Calculations on ordered Zr₁.₅Ti₁.₅Ir (#155) with PBEsol yield a density of states N(E) averaged over approximately E_F ± 0.4 eV of 1.269 states/eV per atom and a frequency of the highest optical mode at Γ in the computed cell of 284.8 cm^-1.
With r2SCAN, we obtain for Mn at the Rh position in MgZrRuRh (#216) (on 1 of 8 sublattice sites) a density of states N(E) averaged over approximately E_F ± 0.4 eV of 0.509 states/eV per atom, a spin polarisation in the vicinity of the Fermi level of -6.90 %, a total magnetization of the cell of 4.158 μB and a largest atomic spin magnetic moment of 3.922 μB.